compound, system, functional, remark, average Bader charge per Si atom [e], average Bader charge per Zr atom [e], average Bader charge per O atom [e]
Si-doped monoclinic ZrO₂ (P21/c) with 6.25% of cation sites substituted, "Zr₃₀Si₂O₆₄ SQS supercell, one configuration, matched to the polar phase's (001) plane at -2% biaxial strain, own lowest-energy orientation", r2SCAN+rVV10, the monoclinic phase is strongly distorted, 3.29, 2.68, -1.36